Computed values

Pd0.75V0.25F3 (C2/c, No. 15), chemically disordered alloy | r2SCAN+U | formation energy from the elements: -1.93 eV atom⁻¹
Sn0.857Cr0.143Se2 (P-3m1), random alloy | r2SCAN+rVV10 | formation energy from the elements: -0.46 eV atom⁻¹
double perovskite Sr2CuOsO6 | DFT-r2SCAN | formation energy from the elements: -1.97 eV atom⁻¹
Sr3Ga3SbSi2O14 (P321) | DFT-r2SCAN | formation energy from the elements: -2.71 eV atom⁻¹
Ta2V0.5Mg0.5O6 (P42/mnm, No. 136), chemically disordered alloy | r2SCAN+U | formation energy from the elements: -3.13 eV atom⁻¹
Cu1.25In0.75O (Pn-3m), random alloy | DFT-r2SCAN (remark: The cell didn't keep the structure that is given, since its atoms moved up to 2.3 Å from their sites and it was strained by 8%, so its values are those of a distorted form) | formation energy from the elements: -0.54 eV atom⁻¹
LuNi0.5Mn0.5O3 (Pnma), random alloy | r2SCAN+U | formation energy from the elements: -2.80 eV atom⁻¹
Ti0.75V0.25O2 (C2/m, No. 12), chemically disordered alloy | r2SCAN+U | formation energy from the elements: -3.08 eV atom⁻¹
ScPTe (Pmmn, No. 59) | r2SCAN+rVV10 | formation energy from the elements: -1.10 eV atom⁻¹
AlNb0.35Ta0.65O4 (C2/m), random alloy | DFT-r2SCAN | formation energy from the elements: -3.16 eV atom⁻¹
CdSi0.75Ge0.25P2 (I-42d, No. 122), chemically disordered alloy | DFT-r2SCAN | formation energy from the elements: -0.26 eV atom⁻¹
Ga3AlSb4 (P-43m, No. 215) | r2SCAN+rVV10 | formation energy from the elements: -0.21 eV atom⁻¹
Sr2Ga2O5 (Pbca, No. 61) | DFT-r2SCAN | formation energy from the elements: -2.60 eV atom⁻¹
Nb1.875Fe0.125O5 (C2/c), random alloy | DFT-r2SCAN | formation energy from the elements: -2.76 eV atom⁻¹
SrNi(CO3)2 (R-3, No. 148) | r2SCAN+U | formation energy from the elements: -2.00 eV atom⁻¹
M'-LuTaO4 (P2/c) | DFT-r2SCAN | formation energy from the elements: -3.52 eV atom⁻¹
Ge0.75Cd0.25Se (Pnma), random alloy | r2SCAN+rVV10 (remark: The cell didn't keep the structure that is given, since its atoms moved up to 2.6 Å from their sites and it was strained by 11%, so its values are those of a distorted form) | formation energy from the elements: -0.27 eV atom⁻¹
EuYbH2I2 (P4mm, No. 99) | r2SCAN+rVV10 | formation energy from the elements: -1.29 eV atom⁻¹
Cd0.643Mg0.357SiAs2 (I-42d), random alloy | DFT-r2SCAN | formation energy from the elements: -0.28 eV atom⁻¹
Zr0.25Ti0.75B2 (P6/mmm, No. 191), chemically disordered alloy | DFT-r2SCAN | formation energy from the elements: -1.07 eV atom⁻¹
ThRu3C (Pm-3m, No. 221) | DFT-r2SCAN | formation energy from the elements: -0.30 eV atom⁻¹
Zr0.767Sc0.233Si (Cmcm, No. 63), chemically disordered alloy | DFT-r2SCAN | formation energy from the elements: -0.95 eV atom⁻¹
Cu2Hg0.25Fe0.75SiS4 (Pmn21, No. 31), chemically disordered alloy | DFT-r2SCAN | formation energy from the elements: -0.55 eV atom⁻¹
Ta0.067Si0.933C (F-43m, No. 216), chemically disordered alloy | DFT-r2SCAN | formation energy from the elements: -0.21 eV atom⁻¹